HSE06 ΔSCF on HSE06+D3(BJ) geometries run on amorphous HfO2/monolayer WSe2 stack, O atom (bonded to 2 Hf at 1.94 to 1.98 Å with an angle of 109°; 3.0 Å from the defect's centre; 1.2 Å into the amorphous HfO2 from the interface) at an O dangling bond (backed by one Hf) with F in place of the O (charge 0; 1.3 Å into the amorphous HfO2 from the interface) in a stack (remark: atoms' shifts narrowly missed their lab check; one small model of the interface) finished: O 1s binding energy shift with respect to the same atom without the defect = -0.18 eV
r²SCAN-D4//ωB97X-D3(BJ) run on the gas-phase ion-pair formation e⁻ + CoBr(CO)3 → Co(CO)3⁺ + Br⁻ + e⁻ (remark: not checked against measurements; a ground state's spin is unsure) finished: thermochemical reaction threshold ΔE(0 K) = 7.36 eV
B3LYP-D4/C-PCM run on second intermediate in the aqueous cleavage of the Ge-Sn bond of GeF3-SnH3 (a cluster model of GeSn) by water, 3 further explicit waters, in pure water, associative path; at this point: with the bond broken and a new group on the center finished: Ge–Sn distance to the leaving group = 4.511 Å
PBE0-D3(BJ) on r²SCAN+rVV10 geometries run on Ga2O3 (amorphous), reaction Ga-O + H2O → Ga-OH + H-O of one molecule with one Ga-O bond, attack on the Ga of an GaO4 unit at one 1.93 Å bond chosen for a low saddle point, leaving O shared by 3 Ga at 93° and 137° to that bond (remark: a learned potential made the glass; the molecule falls apart with no barrier) finished: calculated HOMO–LUMO gap of the product cell at Γ = 4.43 eV
rev-vdW-DF2 run on the reaction HCO* → CO* + H* on Sc/Si-terminated ScSi(010) (axes c < a < b) (remark: the program warned about an electronic state) finished: breaking C-H bond distance at the TS = 1.66 Å, magnitude of the imaginary vibrational wavenumber at the saddle point, slab kept rigid = 753 cm⁻¹, net QTAIM charge on the adsorbate in the transition state = -1.23 e, ΔZPE‡ (forward) = -0.15 eV
RPBE run on asymmetric Σ17 61.9° (1 -5 5)/(-7 -1 1) GB in fluorite-type CoSi2 with interstitial O, 77 sites prescreened with a machine-learned potential, this one at rank 26 from the most stable, 0.99 solute atoms per square nanometre (remark: not checked against measurements; may depend on the cell's size) finished: energy change on segregation from the most stable site in bulk CoSi2 (negative for binding) = -0.18 eV
rev-vdW-DF2 run on subsurface interstitial O under the Ni-terminated δ-Ni2Si(100) surface, axes b < a < c, the most weakly bound atom of an adsorbed layer of 9.6 O atoms/nm² (5 per cell), with the others left on the surface, most stable site 2.15 to 4.3 Å deep finished: height h of O above the top atoms of the bare surface = -4.59 Å, distance between O and the closest Si atom = 1.77 Å, distance between O and the closest Ni atom = 2.06 Å, distance from O to its nearest O neighbor in the adlayer = 5.51 Å, QTAIM charge of O = -1.53 e
r²SCAN+rVV10 run on α-cristobalite SiO2(101) with single silanols (one OH per surface Si) at 4.9 per nm², reaction Y-O-H* + Hf(NMe2)4 → Y-O-Hf(NMe2)3* + HNMe2 (next cycle's ligand exchange; following O-H* + YCp3 → O-Y(C5H5)2* + CpH and then O-Y(C5H5)2* + H2O → O-Y(C5H5)(OH)* + CpH and then O-Y(C5H5)(OH)* + H2O → O-Y(OH)2* + CpH; the grafted Y is bonded to three O and one OH of the surface), 1.63 nm² surface cell (remark: this method missed its lab check on barriers; a barrierless path may exist; a lower path may exist; a surface group had already gained or lost an atom, unlike in the equation; the reference surface relaxed to a lower form; the starting fragment isn't quite the equation's) finished: barrier height referenced to the adsorbed state = 0.23 eV, transition state energy with respect to the isolated reactants = -1.51 eV, reverse barrier from the adsorbed products = 0.97 eV
PBE0-D3(BJ)//ωB97X-D3(BJ) run on the gas-phase reaction MoOCl4 + SiF(OH)(OSiH3)2 → MoO(OSiF(OSiH3)2)Cl3 + HCl, second reactant: a molecular model of a silanol beside a fluoride; surface modeled: silica (remark: not checked against measurements) finished: ΔrH(298 K) = -16.1 kJ mol⁻¹
rev-vdW-DF2 run on atomic Si adsorbed on Si-terminated Mo5Si3(110) (remark: this method missed its lab check) finished: ΔE_form (ref. SiH4(g) and H2(g)) = -0.01 eV
rev-vdW-DF2 run on Ta(NH2)(HF)(ads) on nitrogen-terminated ε-TaN(10-11) (remark: some starts fell apart, so it may be short-lived) finished: r(N–H) within the adsorbate = 1.02 Å
PBEsol ΔSCF on r²SCAN+rVV10 geometries run on bare Mo(110), surface Mo atom (bonded to 2 H and 10 Mo, and to As of the adsorbate; 0.1 Å above the adsorbate-free surface's top heavy atom) beside reacted AsH3 (split into As (on Mo) and 3 × H (on Mo)), coverage 0.89 per nm² (remark: its lab check passed, but had no case like this; other products may be lower) finished: Mo 3d5/2 core-level binding energy (CLBE, Fermi-level reference, aligned to one measured peak) = 227.90 eV, Mo 3d5/2 binding energy shift relative to the substrate peak = 0.00 eV
B3LYP-D4/C-PCM run on second transition state in the aqueous cleavage of the Si-N bond of Si(NH2)(OH)2-NH2 (a cluster model of silicon nitride) by water, 3 further explicit waters, in pure water, associative path; at this point: H transfer finished: Si–N distance to the leaving group = 1.958 Å, absolute value of the imaginary frequency = 745 cm⁻¹
PBEsol on HSE06 geometries run on silicon-I, Ga_Si–Sn_Si center, charge 0, spin 1/2, about C3v symmetry, nucleus: Si with 4 Si at 2.35 to 2.36 Å, 5.97 Å from the atom with the most spin, mean of 3 alike (remark: probably depends on the cell's size; the isotropic part lacks core polarization) finished: ²⁹Si Fermi contact term = -6.05 MHz, anisotropic ²⁹Si hyperfine constant b (A∥ = a + 2b) = -3.48 MHz
r²SCAN run on amorphous InGaZnO4 cooled from the melt at 270 K/ps, O atom (bonded to 1 In, 1 Ga and 1 Zn; to 2 In and 1 Ga without the defect; 2.22 Å from the defect) at an O vacancy holding one H (charge +1; as H on metal; the missing O was bonded to 1 In and 3 Zn; nearest metals Zn at 1.9 Å, Zn at 2.3 Å, In at 2.6 Å, Zn at 2.9 Å and Ga at 3.2 Å) (remark: such values missed their lab check; a learned potential made the glass; includes a lasting rearrangement of the glass) finished: ¹⁷O quadrupole coupling constant (C_Q) = 3.84 MHz, η (EFG) = 0.36
r²SCAN-D4//ωB97X-D3(BJ) run on gas-phase dissociation RhCp(C2H4) → Rh(C2H4) + Cp (remark: not checked against measurements) finished: energy required to break the bond at T = 0 K = 3.27 eV
PBEsol ΔSCF on r²SCAN+rVV10 geometries run on hydroxylated monoclinic HfO2(-111), with 2.3 terminal OH and 2.3 bridging OH per nm², surface Hf atom (bonded to 6 O and H; 1.6 Å below the adsorbate-free surface's top heavy atom) beside the adsorbed product of the step O-Hf(NMe2)3* → O-HfH(NMe2)2* + MeN=CH2 (earlier: Hf(NMe2)4 binds at O-H and loses NMe2 as HNMe2), coverage 0.76 per nm² (remark: its lab check passed, but had no case like this; the product may have lower forms; less sure for a transition metal in a compound) finished: Hf 4f7/2 binding energy shift relative to the substrate peak = -0.01 eV
RPBE run on Mg at the Cu(111)/TaN(0001) coincidence interface with N-terminated WC-type TaN, one solute per 0.66 nm² of interface, lattice-matched at 4:3 surface cells with a 30° twist, mismatch strain of -0.6% and -0.6% taken up by TaN (remark: the same calculation in r2SCAN missed its lab check; an idealized interface, with no sites tried inside the TaN; the fracture surfaces are metastable) finished: Rice-Wang strengthening energy per solute atom (positive = strengthening, negative = embrittling), solute remaining on the Cu surface = 0.77 eV
rev-vdW-DF2 run on vacancy of Te beside a vacancy of Te across the layer in free-standing monolayer 2H-MoTe2 (remark: not checked against measurements) finished: E_bind (energy cost of separating the pair) for neutral defects = 0.86 eV
HSE06 on r²SCAN geometries run on non-crystalline In–Ga–Zn oxide with [In]:[Ga]:[Zn] = 4:2:3, O atom (bonded to 4 In; 3.86 Å from the defect) at an O vacancy (charge +2; the missing O was bonded to 1 In, 1 Ga and 2 Zn; nearest metals Zn at 2.1 Å, In at 2.5 Å, Ga at 2.6 Å, Zn at 2.7 Å and Zn at 3.5 Å) (remark: such values missed their lab check; a learned potential made the glass; includes a lasting rearrangement of the glass) finished: ¹⁷O quadrupole coupling constant (C_Q) = 2.29 MHz
r²SCAN-D4//ωB97X-D3(BJ) run on the gas-phase ion-pair formation e⁻ + CH2I → CHI⁺ + H⁻ + e⁻ (remark: not checked against measurements) finished: thermochemical reaction threshold ΔE(0 K) = 12.34 eV
B3LYP-D4/C-PCM run on first transition state in the aqueous cleavage of the Si-C bond of Si(OH)3-CH(SiH3)2 (a cluster model of SiC or SiCO) by F⁻, 3 further explicit waters, etchant at 1 mol/L, associative path; at this point: Si-F forms finished: Si–C distance to the leaving group = 1.872 Å, absolute value of the imaginary frequency = 120 cm⁻¹, forming Si–F bond distance = 2.133 Å, bond angle between the attacking and departing groups = 85 deg
r²SCAN ΔSCF run on amorphous indium gallium oxide with an atomic In:Ga ratio of 1:1, O atom (neighbours Ga at 1.88 Å (which has 4 O), In at 2.06 Å (5 O), Ga at 2.17 Å (4 O); 2.84 Å from the defect) at an O vacancy holding one H (charge +1; as H on metal; the missing O was bonded to 1 In and 2 Ga; nearest metals Ga at 1.8 Å, Ga at 2.2 Å, In at 2.5 Å, Ga at 2.8 Å and In at 3.6 Å) (remark: not checked against measurements; a learned potential made the glass; without the cell's charged background, about 0.2 eV higher per unit of positive charge) finished: core-electron binding energy shift ΔCEBE of O 1s from the O mean in the defect-free film = -0.25 eV
r²SCAN+rVV10 run on free-standing (110) slab of tetragonal (P42/nmc) Hf0.5Zr0.5O2 with 6 cation layers, Miller indices referred to a 3.6 × 3.6 × 5.2 Å cell, alternating Hf and Zr planes, under -3% biaxial strain, clean surfaces (remark: not checked against measurements; it may have no barrier to the lower form; only metastable) finished: mean bond distance from surface O to its 2 nearest-neighbor cations = 2.01 Å, Bader partial charge averaged over surface oxygen atoms bridging 2 cations = -1.26 e, mean bond distance from surface O to its 4 nearest-neighbor cations = 2.21 Å, Bader partial charge averaged over surface oxygen atoms bridging 4 cations = -1.33 e
HSE06 on r²SCAN geometries run on amorphous In-Zn oxide (In:Zn = 5:1), In atom (neighbours O at 2.10, 2.12, 2.19, 2.19 and 2.29 Å; nearest metal Zn at 3.01 Å; 3.67 Å from the defect) at an O vacancy (charge +1; the missing O was bonded to 4 In; nearest metals In at 1.9 Å, In at 2.1 Å, In at 2.4 Å, In at 2.9 Å and In at 3.7 Å) (remark: not checked against measurements; a learned potential made the glass; it may ionize in a larger cell; this method's Ga and In couplings were 30 to 70% too small in two measured radicals; the isotropic part lacks core polarization; this form is never the stable one in HSE06) finished: a_iso(¹¹⁵In) = 66.3 MHz, ¹¹⁵In A-tensor principal value (smallest by absolute value) = 65.5 MHz, ¹¹⁵In hyperfine coupling tensor principal component (intermediate in magnitude) = 65.5 MHz, A_max(¹¹⁵In) (hyperfine principal value of largest magnitude) = 67.8 MHz
r²SCAN+rVV10 run on Si(001) 2×1 surface with the first layer replaced by Ge, without co-adsorbates, reaction PHC(CH3)3* → PC(CH3)3* + H* (decomposition of an adsorbed fragment; the group's H moves to a surface Ge atom that is three or more bonds from its site, and its P atom bonds to a surface Ge atom that is two bonds from its site) at the two atoms of one dimer (Ge-PHC(CH3)3 and Ge-H), 2.36 nm² surface cell finished: r(H-Ge), bond formed, in the product geometry = 1.54 Å, r(P-Ge), bond formed, in the product geometry = 2.48 Å
r²SCAN+rVV10 run on parallel-stacked bilayer InSe switched from AbbA BccB to AbbA CaaC by interlayer sliding, under a normal load of 0.5 GPa, stacking sequence read from the bottom, uppercase = anion (remark: not checked against measurements) finished: 2D elastic stiffness c11 (single layer) = 59.9 N/m, 2D elastic stiffness c12 (single layer) = 17.5 N/m
optB88-vdW//rev-vdW-DF2 run on the reaction AlFI2* → AlFI* + I* on Al/Ni-terminated NiAl(110) (remark: this method puts whole depositions too far uphill; a bond is so stretched that an adsorbate may be little more than its pieces) finished: surface reaction energy ΔE, each adsorbate in its own cell = -0.06 eV
PBEsol on r²SCAN geometries run on extra Mo atom in organosilicate glass (SiCOH) with one methyl group to each Si, charge state q = 0, lowest-energy site per supercell, averaged over supercells (remark: not checked against measurements; the glass is a bond-switching model) finished: formation energy with μ_Mo = E(bulk Mo) = 5.65 eV, incorporation energy relative to an isolated Mo atom = -1.47 eV
r²SCAN-D4//PBE0-D3(BJ) run on the gas-phase reaction GaMe(NH2)2 → Ga(NH2)2 + Me (remark: not checked against measurements; a structure keeps a stray imaginary mode) finished: ΔH_diss(298 K) of the bond = 301.0 kJ mol⁻¹
r²SCAN run on B20 ruthenium monosilicide, Cl_Si center finished: number of unpaired electrons in the +1 charge state = 0.0, number of unpaired electrons in the 0 charge state = 1, on-site magnetic moment of Cl in the 0 charge state, integrated over the PAW sphere = 0.01 μ_B
PBE0-D3(BJ)/SMD//B3LYP-D4 run on the aqueous cleavage of the Ge-Ge bond of Ge(OH)3-GeH3 (a cluster model of germanium) by HF2⁻, 3 further explicit waters, etchant at 1 mol/L, associative path (remark: this method missed its lab check) finished: relative Gibbs energy of the pre-reactive complex (25 °C, separated reactants as zero) = 15.1 kJ mol⁻¹, relative Gibbs energy of TS1 (Ge-F formation, 25 °C, separated reactants taken as zero) = 47.5 kJ mol⁻¹, Gibbs free energy of the first intermediate (adduct) relative to the separated reactants at 25 °C = 39.3 kJ mol⁻¹, ΔG‡ of TS2 (Ge–Ge scission, 25 °C) measured from the separated reactants = 135.4 kJ mol⁻¹, Gibbs energy of the 2nd intermediate with respect to the infinitely separated reactants at 25 °C (bond ruptured, new group attached to the centre) = 128.4 kJ mol⁻¹, Gibbs free energy change at 25 °C from the isolated reactants to the third transition state (transfer of hydrogen) = 125.7 kJ mol⁻¹